First-principles data

We ran r2SCAN+rVV10 on H2 adsorbed on a full inhibitor layer of pyrrole (bound by pyrrole → C4H4N* + ½ H2; 4.6 per nm²) on bare Mo(110) surface (1.54 nm² cell) and found that its shortest adsorbate–surface H–C distance (H of the adsorbate, C of the surface) is 2.90 Å and its net charge of the adsorbed molecule by Bader charge analysis is 0.00 e. When H2O adsorbed on a full inhibitor layer of butylphosphonic acid (bound by BuPO3H2 + OH* → PC4H10O3* + H2O; 5.6 per nm²) on Cu₂O(100) model of the Cu native oxide, with 5.6 bridging OH sites per nm² (1.43 nm² cell) is calculated with r2SCAN+rVV10, the shortest adsorbate–surface H–C distance (H of the adsorbate, C of the surface) is 2.51 Å and the net charge of the adsorbed molecule by Bader charge analysis is -0.01 e.